rev-vdW-DF2//r2SCAN+rVV10 predicts that the reaction GaMe3 → GaMe2* + Me* (dissociative adsorption) on TiN(100) surface without adsorbates (in-plane supercell area 1.16 nm²) (remark: r2SCAN+rVV10 missed its lab check on barriers; its electronic state is in doubt; the saddle may be that of another motion) has a forward reaction barrier from the adsorbed state of 1.29 eV, an apparent barrier referenced to separated reactants of 0.07 eV, a backward reaction barrier of 0.59 eV and an overall activation energy, largest rise from any state to a later one of 1.29 eV.